pristine iridium (111) substrate, surface Ir atom (bonded to 9 Ir, and to Si of the adsorbate; 0.1 Å above the adsorbate-free surface's top heavy atom) beside intact adsorbed SiH3, coverage 0.98 per nm² by r²SCAN+rVV10 (remark: at best metastable, as a reacted form is lower) → minimum bond distance r<sub>min</sub>(Ir–Ir) 2.72 Å, upper end of the Ir–Ir bond-length range 2.74 Å, surface–adsorbate Ir–Si bond length 2.38 Å